DFT-r2SCAN gives triclinic In2Ga3AlAs6 in P1, No. 1 (under biaxial strain of +2.4% in the (001) plane, other dimensions fixed) an effective mass of electrons of 0.04 m₀.